Relaxed structures from a DFT study of one N2 molecule in amorphous MgAl2O4

They can include metastable forms, forms that only their symmetry keeps from distorting, and reference structures, such as a clean host or a free molecule. Many lattices were held, and may come from another functional. Learned potentials proposed many of the starting structures, and made any amorphous part.

A cell of the film with one added N2 (30 Al, 15 Mg, 2 N and 60 O atoms), relaxed in r2SCAN+rVV10:
107
Lattice="10.2582 -0.2571 -0.1185 -0.2601 10.8753 0.1505 -0.1192 0.1544 10.2753" pbc="T T T"
O 7.641 4.194 0.084
O 8.175 1.335 0.2
O 5.295 2.886 0.167
N 8.514 7.57 0.193
Al 7.174 -0.067 0.45
Al 5.873 4.53 0.394
N 7.656 6.9 0.444
O 0.954 1.228 0.619
Mg 0.541 7.176 0.575
O 2.563 6.894 0.688
Mg 0.898 3.221 1.121
O 5.49 8.223 1.129
Al 3.814 10.588 1.146
Al 8.03 2.774 1.154
Mg 9.636 10.109 1.18
O 5.68 0.316 1.325
O 3.275 1.253 1.282
O 2.617 4.288 1.254
Al 5.187 2.027 1.674
O 0.229 8.706 1.818
O 3.023 9.236 1.801
O 7.755 9.803 1.755
O 5.558 5.245 1.915
O 9.5 3.208 1.973
O 9.951 5.953 2.022
Mg 3.73 7.448 2.224
O 6.771 2.626 2.347
Al 1.774 1.063 2.42
Al 6.645 8.669 2.444
Al 9.453 7.485 2.752
O 0.246 0.251 2.861
Al 3.089 3.773 2.867
O 7.668 7.265 2.875
O 1.645 2.74 3.05
Al 9.586 4.601 3.02
O 4.293 2.492 3.138
Al 6.654 5.759 3.15
Mg 1.672 9.113 3.306
O 2.673 0.123 3.719
O 7.915 4.627 3.66
O 2.586 7.406 3.875
Al 9.535 0.318 4.117
O 7.933 1.134 4.105
Al 7.282 2.862 4.115
O 6.091 9.162 4.066
O 5.476 6.531 4.156
Al 3.909 1.182 4.31
O -0.114 8.152 4.405
O 3.188 4.564 4.489
O 0.3 4.967 4.594
O 5.408 0.609 4.939
Mg 1.374 3.26 5.009
O 5.884 3.42 5.021
O 8.461 9.842 5.032
Al 6.763 10.596 4.984
Mg 3.747 6.429 5.052
Mg 1.1 6.813 5.101
Al 6.138 7.778 5.213
O 0.296 1.501 5.365
O 3.149 2.16 5.626
Al 4.265 3.601 5.583
O 8.307 3.08 5.699
Al 9.331 8.478 5.817
O 7.667 7.28 5.868
Mg 9.199 4.827 5.953
O 4.768 7.649 6.31
Mg 1.903 0.392 6.369
Al 9.488 2.013 6.415
O 9.93 6.593 6.631
O 0.512 9.657 6.61
Al 5.231 0.403 6.745
Mg 6.675 3.423 6.84
O 2.267 7.257 6.788
O 6.462 10.269 6.782
O 0.456 3.578 6.922
O 3.463 10.296 6.875
O 4.588 4.525 7.044
Al 3.475 8.555 7.133
O 5.473 1.941 7.537
O 8.678 1.023 7.567
O 7.924 4.944 7.624
Al 8.102 6.923 7.611
O 8.683 8.721 7.628
Mg 4.91 6.297 7.887
Al 0.921 6.941 8.048
Al 7.724 10.233 8.116
O 1.176 0.633 8.296
Al 1.233 3.841 8.45
Al 0.075 9.839 8.368
O 6.552 7.211 8.542
Mg 4.396 3.169 8.627
O 1.828 5.472 8.778
O 4.079 8.175 8.794
O 2.517 2.812 9.02
O 9.678 6.183 9.114
O 1.013 8.453 9.069
Al 8.794 4.679 9.167
Mg 9.665 1.276 9.275
O 10.049 3.384 9.412
O 6.438 10.003 9.416
O 9.119 10.2 9.502
O 4.54 5.385 9.593
Al 5.666 8.388 9.584
Al 2.226 1.161 9.678
O 3.136 10.692 9.765
Mg 2.667 8.789 10.061
Al 2.907 5.562 10.233

A cell of the film with one added N2 (30 Al, 15 Mg, 2 N and 60 O atoms), relaxed in r2SCAN+rVV10:
107
Lattice="10.2582 -0.2571 -0.1185 -0.2601 10.8753 0.1505 -0.1192 0.1544 10.2753" pbc="T T T"
O 8.069 1.361 0.155
O 5.115 2.87 0.238
O 7.49 4.21 0.204
O 0.893 1.247 0.421
Mg 0.458 7.105 0.387
Al 7.102 -0.044 0.459
Al 5.711 4.499 0.453
O 2.494 6.921 0.575
Mg 0.878 3.13 1.133
Mg 9.684 10.132 1.099
Al 7.921 2.741 1.19
O 2.53 4.322 1.241
O 5.464 8.24 1.193
Al 3.683 10.601 1.181
O 5.585 0.292 1.283
O 3.252 1.186 1.628
O 0.008 8.577 1.607
Al 5.048 1.993 1.747
O 2.845 9.216 1.734
O 7.767 9.845 1.73
O 9.947 5.772 1.9
O 9.44 3.04 1.975
O 5.323 5.259 1.958
Mg 3.677 7.405 2.064
O 6.678 2.514 2.39
Al 6.711 8.651 2.416
O 7.592 7.121 2.59
Al 9.344 7.285 2.554
Al 1.923 1.13 2.807
O 0.469 0.093 2.874
Al 3.049 3.95 2.896
Al 9.536 4.468 2.969
O 1.622 2.854 3.114
Al 6.566 5.692 3.094
Mg 1.385 8.894 3.061
O 4.264 2.693 3.203
O 7.84 4.555 3.536
O 2.471 7.259 3.644
N 4.106 9.715 3.867
Al 9.634 0.261 4.084
O 8.036 1.092 4.081
Al 7.252 2.815 4.135
O 6.391 9.066 4.122
O 2.701 0.497 4.244
O -0.206 7.986 4.223
O 5.562 6.503 4.25
Al 4.086 1.527 4.549
O 3.172 4.786 4.528
O 0.205 4.863 4.559
N 3.701 9.062 4.678
Mg 1.064 6.614 4.866
O 5.565 0.719 5.01
O 5.859 3.442 5.038
Mg 3.756 6.697 5.03
Al 6.903 10.572 5.024
Mg 1.397 3.28 5.101
O 8.608 9.805 5.06
O 0.32 1.511 5.324
Al 6.369 7.678 5.278
Al 4.302 3.911 5.617
O 8.268 3.082 5.682
O 3.256 2.484 5.811
Al 9.416 8.334 5.759
Mg 9.186 4.839 6.022
O 7.863 7.125 5.963
Mg 1.978 0.271 6.173
Al 9.467 1.999 6.358
O 5.071 7.666 6.439
O 0.631 9.484 6.486
O -0.047 6.759 6.655
O 2.598 7.311 6.672
Al 5.391 0.444 6.826
O 6.55 10.229 6.79
Mg 6.666 3.465 6.882
O 0.386 3.578 6.924
O 3.625 10.364 6.97
O 4.773 4.578 7.149
Al 3.758 8.629 7.144
O 8.674 1.016 7.527
O 8.753 8.707 7.58
O 5.604 1.939 7.668
O 7.903 4.928 7.676
Al 1.244 7.055 7.785
Al 8.161 6.955 7.869
O 1.191 0.566 8.037
Mg 5.063 6.318 7.981
Al 7.787 10.206 8.133
Al 0.107 9.806 8.232
Al 1.114 3.906 8.452
Mg 4.358 3.118 8.611
O 1.731 5.547 8.722
O 6.647 7.212 8.815
O 4.154 8.247 8.85
O 1.047 8.414 8.934
O 2.424 2.858 8.969
O 9.28 6.376 9.231
Mg 9.524 1.342 9.26
Al 8.644 4.755 9.288
Al 2.053 1.162 9.446
O 9.96 3.506 9.448
O 6.465 10.015 9.42
O 9.176 10.197 9.427
O 4.464 5.411 9.616
Al 5.718 8.415 9.694
O 3.018 10.8 9.806
Mg 2.624 8.836 9.984
Al 2.82 5.558 10.193

A cell of the film with one added N2 (30 Al, 15 Mg, 2 N and 60 O atoms), relaxed in r2SCAN+rVV10:
107
Lattice="10.2582 -0.2571 -0.1185 -0.2601 10.8753 0.1505 -0.1192 0.1544 10.2753" pbc="T T T"
O 8.027 1.511 0.083
O 5.242 2.967 0.174
Al 7.369 -0.084 0.321
O 7.514 4.319 0.302
O 0.964 1.355 0.541
Al 5.734 4.623 0.451
O 2.417 6.92 0.533
Mg 0.421 7.257 0.714
Al 3.913 10.564 0.831
O 5.752 0.275 1.109
O 3.324 1.213 1.066
Mg 0.839 3.28 1.143
O 2.57 4.293 1.107
Al 7.891 2.796 1.191
O 5.615 8.133 1.163
Mg 9.764 9.875 1.177
O 3.18 9.202 1.512
Al 5.186 1.932 1.567
O 7.807 9.805 1.761
O 9.418 3.111 1.94
Mg 3.834 7.362 1.894
O 5.275 5.328 1.983
O 10.047 5.85 2.19
Al 1.857 1.1 2.281
O 0.156 8.601 2.277
O 6.713 2.458 2.397
Al 6.704 8.659 2.438
Al 3.162 3.807 2.708
O 7.564 7.139 2.749
O 0.339 0.299 2.768
O 1.706 2.756 2.936
Al 9.307 7.299 2.925
O 4.286 2.475 2.991
Al 9.432 4.458 3.009
Mg 1.972 9.102 3.007
Al 6.495 5.723 3.195
O 2.868 0.14 3.465
O 7.757 4.549 3.517
O 2.714 7.347 3.509
Al 9.65 0.266 4.06
Al 7.232 2.804 4.124
O 6.163 9.088 4.104
O 8.063 1.104 4.169
Al 3.988 1.226 4.222
O 3.206 4.587 4.313
Mg 1.166 6.385 4.292
O 0.175 4.685 4.527
O 5.537 6.42 4.45
O 9.765 7.23 4.581
O 5.523 0.669 4.831
Mg 1.409 3.216 4.88
O 8.614 9.702 4.931
Al 6.857 10.559 4.912
O 5.837 3.402 4.986
Mg 3.638 6.514 5
N 1.294 9.369 5.035
O 0.352 1.469 5.37
Al 6.013 7.813 5.381
O 3.201 2.239 5.549
Al 4.255 3.759 5.519
O 8.27 3.171 5.657
Al 9.005 8.178 5.879
O 2.02 6.336 6.034
N 1.123 9.899 6.001
Mg 9.36 4.839 6.065
Al 9.44 2.043 6.309
O 7.454 7.387 6.282
O 4.538 7.821 6.377
Al 5.39 0.578 6.648
Mg 2.205 0.94 6.746
O 6.535 10.314 6.693
Mg 6.676 3.576 6.818
O 0.406 3.555 6.906
O 3.587 10.583 6.861
O 4.669 4.616 7.015
O 9.785 6.676 7.006
Al 3.576 8.922 7.427
O 8.658 1.143 7.541
O 5.567 2.049 7.527
Al 1.276 6.858 7.465
O 9.004 9.098 7.517
O 7.967 4.895 7.788
Mg 4.966 6.41 7.925
O 1.913 8.444 7.872
Al 8.2 6.794 8.009
Al 7.723 10.381 8.055
O 1.049 0.638 8.3
Al 1.176 3.878 8.407
Mg 4.428 3.251 8.593
O 1.747 5.524 8.644
O 2.505 2.769 8.754
O 6.651 7.165 8.819
Al -0.069 9.992 8.81
O 4.233 8.254 8.928
Mg 9.555 1.467 9.315
O 6.405 10.028 9.315
Al 8.711 4.767 9.419
O 10.052 3.533 9.464
O 9.221 6.424 9.547
O 3.099 10.742 9.504
O 4.452 5.436 9.566
O 8.799 10.435 9.639
Al 2.211 1.208 9.655
Al 5.795 8.405 9.697
Mg 2.462 8.809 9.876
Al 2.784 5.606 10.111
O 0.587 9.188 10.146

A cell of the film with one added N2 (30 Al, 15 Mg, 2 N and 60 O atoms), relaxed in r2SCAN+rVV10:
107
Lattice="10.2582 -0.2571 -0.1185 -0.2601 10.8753 0.1505 -0.1192 0.1544 10.2753" pbc="T T T"
O 7.705 4.298 0.087
O 8.03 1.426 0.197
O 5.314 2.923 0.207
Al 3.054 5.488 0.207
Al 5.912 4.573 0.3
Al 7.031 0.024 0.436
O 0.618 1.209 0.523
Mg 0.572 7.291 0.562
O 2.565 7.011 0.799
Mg 1.022 3.142 1.056
Al 8.137 2.866 1.151
O 5.504 8.083 1.232
Mg 9.534 10.236 1.18
Al 3.664 10.768 1.218
O 5.561 0.439 1.372
O 2.874 1.234 1.369
O 2.677 4.322 1.419
O 0.167 8.813 1.727
O 7.658 9.911 1.717
Al 5.424 2.163 1.769
O 9.619 3.254 1.947
O 5.638 5.131 1.892
O 10.015 5.995 1.945
O 3.077 9.308 1.853
Mg 3.794 7.559 2.284
O 6.948 2.695 2.434
Al 6.685 8.689 2.438
O 7.746 7.29 2.639
Al 1.699 1.072 2.702
Al 9.495 7.515 2.661
O 0.157 0.301 2.947
Al 3.164 3.692 2.967
Al 9.687 4.652 2.981
Al 6.743 5.829 2.995
O 4.361 2.368 3.141
O 1.672 2.763 3.196
Mg 1.685 9.104 3.317
O 7.981 4.754 3.646
O 2.661 0.059 3.843
O 2.65 7.427 3.914
O 5.587 6.598 4.031
O 6.236 9.131 4.105
Al 7.336 2.954 4.215
Al 9.518 0.403 4.255
O 7.894 1.169 4.296
O -0.053 8.14 4.329
Al 3.99 1.065 4.358
O 3.349 4.496 4.562
O 0.351 5.074 4.575
Mg 3.895 6.401 4.931
O 5.44 0.456 5.061
Mg 1.454 3.395 5.086
Mg 1.187 6.815 5.123
O 8.529 9.84 5.079
Al 6.828 10.542 5.098
Al 6.241 7.725 5.233
O 5.907 3.266 5.287
O 0.315 1.589 5.443
O 3.168 2.014 5.62
O 8.47 3.296 5.584
Mg 8.965 5.192 5.723
Al 4.224 3.435 5.805
Al 9.49 8.496 5.771
O 7.767 7.147 5.893
O 4.801 7.706 6.23
Mg 1.948 0.451 6.359
Al 9.647 2.324 6.449
O 0.654 9.674 6.543
N 5.846 5.441 6.678
O -0.156 6.947 6.719
Al 5.269 0.252 6.867
O 0.72 3.688 6.93
O 2.414 7.171 6.902
O 6.548 10.164 6.919
Mg 7.026 2.729 6.968
O 3.469 10.27 6.991
Al 3.572 8.554 7.148
O 3.667 4.169 7.298
O 8.865 8.693 7.511
O 8.553 1.728 7.615
O 5.421 1.806 7.628
N 6.109 4.989 7.672
O 8.284 5.086 7.665
Al 8.359 6.95 7.731
Mg 3.752 6.018 7.952
Al 0.965 7.043 8.1
O 1.068 0.679 8.261
Al 0.064 9.904 8.286
Al 7.512 9.544 8.369
Al 1.415 3.934 8.475
Mg 4.266 2.852 8.754
O 6.986 7.71 8.779
O 4.079 8.124 8.829
O 1.925 5.616 8.93
O 1.078 8.579 9.053
Mg 9.455 1.303 9.204
O 9.679 6.437 9.18
O 2.415 2.8 9.329
Al 8.954 4.812 9.254
O 8.91 10.18 9.383
O 6.157 10.022 9.525
O -0.056 3.845 9.578
O 4.526 5.572 9.7
Al 5.605 8.298 9.73
Al 1.972 1.136 9.775
O 3.041 10.816 9.82
Mg 2.703 8.888 10.09

A cell of the film with one added N2 (30 Al, 15 Mg, 2 N and 60 O atoms), relaxed in r2SCAN+rVV10:
107
Lattice="10.2582 -0.2571 -0.1185 -0.2601 10.8753 0.1505 -0.1192 0.1544 10.2753" pbc="T T T"
O 7.668 4.077 0
O 5.269 2.889 0.141
O 8.158 1.233 0.245
N 7.351 6.556 0.324
N 8.296 7.147 0.338
Al 7.059 -0.096 0.432
Al 5.918 4.508 0.354
Mg 0.455 7.182 0.466
O 0.767 1.184 0.563
O 2.491 6.938 0.697
Mg 0.976 3.218 1.048
Al 8.109 2.724 1.116
Al 3.683 10.666 1.131
O 2.707 4.318 1.228
O 5.405 8.072 1.237
Mg 9.512 10.213 1.165
O 5.579 0.337 1.315
O 3.066 1.267 1.252
Al 5.299 2.069 1.677
O 0.134 8.769 1.687
O 7.65 9.748 1.707
O 2.975 9.27 1.789
O 9.561 3.204 1.915
O 5.568 5.042 1.943
O 9.926 5.982 1.918
Mg 3.644 7.487 2.235
O 6.873 2.59 2.338
Al 1.693 1.074 2.47
Al 6.586 8.632 2.475
Al 9.417 7.514 2.643
Al 3.172 3.742 2.827
O 7.644 7.255 2.848
O 0.162 0.277 2.902
Al 9.618 4.614 2.919
O 1.675 2.771 3.032
O 4.343 2.413 3.107
Al 6.618 5.755 3.095
Mg 1.62 9.124 3.286
O 7.929 4.694 3.58
O 2.631 0.12 3.728
O 2.571 7.42 3.876
Al 7.339 2.86 4.101
O 5.421 6.505 4.093
O 6.092 9.104 4.115
Al 9.515 0.334 4.219
O 7.888 1.096 4.192
Al 3.927 1.128 4.308
O -0.115 8.149 4.299
O 3.276 4.501 4.468
O 0.302 5.04 4.486
O 5.389 0.492 4.983
Mg 1.456 3.373 4.969
Mg 3.709 6.38 5.046
Mg 1.085 6.788 5.038
O 8.453 9.787 5.039
Al 6.76 10.534 5.037
O 5.981 3.314 5.137
Al 6.127 7.677 5.195
O 0.296 1.528 5.43
O 8.504 3.229 5.447
Mg 8.803 5.157 5.536
O 3.197 2.113 5.618
Al 4.336 3.544 5.644
Al 9.412 8.452 5.742
O 7.628 7.021 5.806
O 4.777 7.575 6.322
Mg 1.895 0.428 6.36
Al 9.641 2.328 6.396
O 9.943 6.576 6.51
O 0.525 9.673 6.538
O 2.243 7.233 6.717
Al 5.206 0.298 6.783
O 0.742 3.681 6.846
Mg 7 2.98 6.914
O 3.435 10.223 6.902
O 6.486 10.191 6.857
O 4.418 4.494 7.107
Al 3.453 8.484 7.128
O 8.735 8.555 7.486
O 5.456 1.829 7.552
O 7.806 4.942 7.573
Al 8.213 6.795 7.578
O 8.56 1.978 7.682
Mg 5.044 6.22 7.825
Al 0.916 6.917 7.961
Al 7.408 9.5 8.25
O 1.02 0.619 8.281
Al -0.027 9.828 8.265
Al 1.323 3.896 8.441
O 6.616 7.578 8.449
Mg 4.378 3.04 8.589
O 1.853 5.543 8.81
O 3.957 8.122 8.816
O 2.5 2.77 9.045
Al 8.791 4.551 9.025
O 9.548 6.173 8.963
O 0.916 8.44 9
Mg 9.515 1.257 9.158
O 8.836 10.144 9.279
O -0.104 3.715 9.526
O 6.167 9.915 9.513
O 4.658 5.584 9.648
Al 2.076 1.15 9.683
Al 5.458 8.286 9.713
O 3.017 10.712 9.746
Mg 2.534 8.829 10.05
Al 2.961 5.651 10.236

A cell of the film (30 Al, 15 Mg and 60 O atoms), relaxed in r2SCAN+rVV10:
105
Lattice="10.2582 -0.2571 -0.1185 -0.2601 10.8753 0.1505 -0.1192 0.1544 10.2753" pbc="T T T"
O 7.649 4.254 0.103
Al 3.038 5.495 0.114
O 7.993 1.373 0.167
O 5.242 2.928 0.184
O 0.583 1.179 0.349
Al 5.871 4.559 0.341
Al 6.976 -0.012 0.433
Mg 0.476 7.216 0.445
O 2.502 6.999 0.741
Al 3.827 -0.077 1.025
Mg 1.025 3.046 1.041
Al 8.131 2.812 1.121
Mg 9.534 10.216 1.119
O 5.488 0.422 1.328
O 2.661 4.305 1.326
O 5.426 8.092 1.254
O 2.81 1.272 1.381
O 0.07 8.744 1.628
Al 5.395 2.15 1.735
O 7.626 9.888 1.718
O 9.963 5.928 1.848
O 2.943 9.353 1.828
O 9.618 3.161 1.928
O 5.561 5.054 1.951
Mg 3.671 7.604 2.233
O 6.939 2.635 2.393
Al 6.646 8.661 2.445
O 7.672 7.233 2.606
Al 9.431 7.437 2.575
Al 1.779 1.088 2.806
O 0.265 0.219 2.908
Al 3.182 3.737 2.902
Al 9.706 4.594 2.918
Al 6.697 5.76 3.028
O 4.36 2.389 3.126
O 1.693 2.794 3.194
Mg 1.568 9.132 3.302
O 8.006 4.722 3.58
O 2.636 7.482 3.905
O 2.701 0.105 3.974
O 5.586 6.482 4.139
O 6.197 9.069 4.13
Al 9.559 0.326 4.202
O 7.953 1.106 4.218
Al 7.41 2.891 4.155
O -0.118 8.071 4.249
Al 4.053 1.139 4.406
O 3.358 4.537 4.511
O 0.386 5.059 4.49
O 5.51 0.497 5.044
Mg 3.84 6.421 4.956
O 8.534 9.776 5.026
Mg 1.518 3.431 5.068
Mg 1.162 6.796 5.057
Al 6.851 10.51 5.071
O 6.031 3.328 5.197
Al 6.228 7.663 5.262
O 0.36 1.521 5.386
O 8.58 3.266 5.469
Mg 8.903 5.179 5.609
O 3.275 2.137 5.658
Al 4.383 3.557 5.701
Al 9.437 8.388 5.723
O 7.766 7.073 5.851
Mg 1.958 0.364 6.24
Al 9.687 2.279 6.38
O 4.852 7.556 6.36
O 0.633 9.562 6.459
O -0.168 6.823 6.644
O 2.437 7.164 6.835
Al 5.338 0.289 6.854
O 0.757 3.661 6.892
O 6.556 10.108 6.886
O 3.53 10.274 6.925
Mg 7.067 3.008 6.971
Al 3.569 8.56 7.122
O 4.287 4.386 7.215
O 8.82 8.589 7.466
O 5.537 1.823 7.623
O 8.542 1.819 7.557
O 7.924 4.975 7.628
Al 8.23 6.852 7.704
Mg 4.151 6.17 7.877
Al 0.984 6.974 7.989
O 1.044 0.598 8.107
Al 0.021 9.828 8.195
Al 7.477 9.469 8.34
Al 1.286 3.926 8.495
Mg 4.327 2.915 8.639
O 6.897 7.667 8.755
O 4.031 8.158 8.824
O 1.904 5.572 8.86
O 1.011 8.493 8.983
Mg 9.351 1.248 9.129
O 2.426 2.782 9.141
O 9.549 6.333 9.052
Al 8.8 4.729 9.161
O 8.882 10.132 9.298
O 6.14 9.983 9.515
Al 1.912 1.126 9.589
O -0.153 3.822 9.554
O 4.578 5.656 9.717
Al 5.547 8.285 9.75
O 2.966 10.81 9.779
Mg 2.6 8.887 10.055

A cell of the film with one added N2 (30 Al, 15 Mg, 2 N and 60 O atoms), relaxed in r2SCAN+rVV10:
107
Lattice="10.4466 0.2226 -0.0944 0.2246 10.2154 -0.1457 -0.094 -0.1439 10.696" pbc="T T T"
O 5.995 5.331 -0.008
O 1.63 8.631 -0.006
Mg 2.881 6.942 0.095
O 0.112 0.744 0.329
O 9.995 6.077 0.418
Mg 2.207 0.273 0.541
O 4.767 7.839 0.629
Al 3.13 3.436 0.805
Al 5.794 3.779 0.782
Mg 0.356 4.113 0.793
O 7.572 7.527 0.827
Al 5.991 6.713 1.047
O 5.638 1.234 1.473
O 3.05 1.782 1.544
Mg 7.081 9.482 1.59
Al 9.796 1.495 1.717
O 9.659 3.249 1.702
Al 9.034 6.854 1.659
O 7.071 3.438 1.99
O 4.557 3.979 2.022
Mg 1.282 8.379 1.992
O 1.895 4.102 2.123
O 2.624 6.887 2.075
O 8.219 0.78 2.165
O 9.775 8.277 2.241
O 2.964 9.643 2.189
Al 4.148 0.626 2.505
Al 6.853 1.796 2.651
Mg 4.157 8.087 2.652
Al 8.565 3.952 2.844
O 5.789 6.461 2.809
O 5.566 9.498 2.865
Al 2.422 5.482 3.042
O 8.528 5.713 2.95
O 0.46 1.161 3.243
Mg 2.07 2.507 3.293
Al 5.147 4.875 3.395
O 7.772 8.086 3.963
Al 9.513 8.664 4.014
O 0.873 8.764 4.019
O 3.479 1.276 4.124
O 1.135 5.929 4.145
Mg 2.249 10.073 4.054
O 8.721 2.855 4.216
Al 7.253 6.394 4.207
O 6.25 1.546 4.27
O 3.677 5.103 4.285
Mg 6.84 9.772 4.436
O 6.5 4.721 4.499
Al 9.779 1.456 4.553
O 3.191 8.247 4.679
O 9.02 10.247 4.781
Al 1.542 7.467 5.028
O 1.841 3.304 5.221
Al 4.628 1.361 5.508
Mg 7.117 3.058 5.478
Al 1.311 4.921 5.587
O 10.116 7.819 5.626
O 5.327 9.861 5.703
O 0.6 0.896 5.893
O 7.733 6.428 6.043
Al 4.36 8.403 5.976
O 10.152 4.943 6.14
O 5.283 2.827 6.245
Mg 4.467 4.812 6.241
O 5.184 6.882 6.224
Al 1.68 2.142 6.522
O 2.04 6.361 6.453
Al 9.397 6.487 6.523
Mg 10.258 9.807 6.623
O 3.19 1.305 6.918
O 8.348 2.945 7.064
N 8.073 9.441 7.121
Al 6.492 6.438 7.333
O 3.358 8.752 7.402
N 7.053 9.716 7.485
Al 9.631 4.049 7.684
O 0.853 2.953 7.871
O 3.623 4.207 7.97
O 5.924 4.949 8.021
Al 2.243 7.288 8.018
O 0.832 8.435 7.991
Al 3.059 0.149 8.249
Mg 5.307 2.972 8.187
O 9.265 5.855 8.224
O 9.592 0.713 8.514
Al 8.329 1.993 8.569
O 6.654 7.515 8.715
Mg 2.051 4.236 9.014
O 3.784 6.865 8.965
O 6.703 1.738 9.061
O 1.634 0.477 9.202
Al 4.524 5.239 9.237
O 1.35 6.093 9.163
O 9.416 3.187 9.377
O 4.239 0.076 9.548
Al 0.439 1.817 9.488
Al 10.166 6.682 9.525
Mg 4.965 8.376 9.474
Al 0.389 9.345 9.513
O 9.417 8.305 9.685
Al 7.7 8.24 9.887
Al 5.608 0.968 10.288
O 4.793 2.698 10.287
O 1.52 2.954 10.404
O 6.818 9.641 10.35
O 3.284 4.836 10.548

A cell of the film with one added N2 (30 Al, 15 Mg, 2 N and 60 O atoms), relaxed in r2SCAN+rVV10:
107
Lattice="10.4466 0.2226 -0.0944 0.2246 10.2154 -0.1457 -0.094 -0.1439 10.696" pbc="T T T"
O 3.388 5.026 -0.091
O 5.893 5.316 0.187
Mg 2.767 6.948 0.21
O 1.646 8.65 0.155
O 10.367 0.893 0.266
Mg 2.49 0.088 0.524
O 9.975 6.026 0.453
O 4.785 7.808 0.738
Al 3.162 3.426 0.844
Al 5.768 3.69 0.76
Mg 0.445 4.218 1.039
O 7.545 7.517 1.061
Al 6.043 6.717 1.193
O 5.656 0.986 1.322
Mg 7.033 9.374 1.291
O 3.047 1.72 1.548
O 7.149 3.19 1.727
O 9.708 3.184 1.71
Al 9.031 6.874 1.659
Al 9.761 1.42 1.834
O 8.216 0.577 2.097
O 4.602 3.809 2.07
Mg 1.312 8.366 2.133
O 1.991 4.079 2.211
O 2.612 6.847 2.189
O 3.027 9.585 2.257
O 9.878 8.177 2.37
Al 4.195 0.541 2.534
Al 6.875 1.62 2.497
Al 8.451 3.87 2.819
Mg 4.202 8.008 2.761
O 8.613 5.631 2.88
O 5.764 6.41 2.942
O 5.631 9.438 2.896
Al 2.449 5.451 3.185
O 0.48 1.042 3.319
Mg 2.064 2.435 3.302
Al 5.187 4.759 3.404
O 6.276 1.486 4.127
O 8.74 2.67 4.101
O 6.765 4.429 4.062
Al 7.34 6.225 4.12
O 7.85 7.926 4.14
Al 9.546 8.557 4.105
Mg 2.29 10.026 4.088
O 3.513 1.231 4.166
O 0.892 8.759 4.188
O 3.78 5.107 4.336
O 1.185 5.872 4.294
Mg 6.931 9.645 4.434
Al 9.805 1.382 4.663
O 3.211 8.22 4.695
O 9.034 10.16 4.888
O 1.801 3.281 5.123
Al 1.545 7.412 5.138
Al 4.884 1.399 5.304
Mg 7.181 3.044 5.382
Al 1.103 4.8 5.739
O 10.135 7.737 5.727
O 5.415 9.957 5.772
O 9.855 5.002 5.969
O 7.491 6.018 5.968
Al 4.315 8.601 5.99
O 0.581 0.953 6.085
O 5.365 2.821 6.171
Mg 4.023 5.43 6.279
O 5.118 7.089 6.253
Al 1.717 2.238 6.543
O 2.11 6.285 6.564
Al 9.097 6.553 6.588
Mg 10.139 9.65 6.646
O 8.426 2.798 6.874
Al 6.57 6.927 7.194
O 3.191 8.904 7.309
O 3.162 1.606 7.355
O 7.945 8.023 7.443
O 1.056 3.565 7.545
Al 9.662 4 7.515
Mg 4.912 2.79 8.051
O 4.044 4.576 8.075
Al 2.121 7.332 8.117
O 0.778 8.48 8.098
O 9.288 5.711 8.215
Al 2.884 0.182 8.347
Al 8.186 1.79 8.305
O 8.876 0.163 8.405
N 6.937 4.205 8.666
O 6.509 1.623 8.818
O 5.987 6.688 8.804
Al 8.116 9.009 8.898
O 9.536 2.789 9.026
Mg 2.173 4.384 9.011
O 3.552 7.105 9.134
O 1.405 0.484 9.261
O 1.268 6.132 9.252
Al 4.61 5.626 9.44
N 7.598 4.373 9.55
Al 10.034 6.595 9.555
Mg 5.048 8.318 9.605
O 3.99 -0.018 9.73
Al 0.391 9.223 9.704
O 9.424 8.265 9.83
Al 0.42 1.791 9.923
O 6.735 9.484 9.912
Al 5.51 0.899 10.15
O 4.719 2.621 10.283
O 1.496 3.063 10.439
